First-principles data

Calculations on Cs2Pb(NO3)2Cl2 [I41/amd] with DFT (r2SCAN) yield an electron polaron coupling constant α of 16.7, a hole Fröhlich parameter αh of 4.83, a hole polaron binding energy of 123 meV and a mean longitudinal optical phonon energy of 24 meV.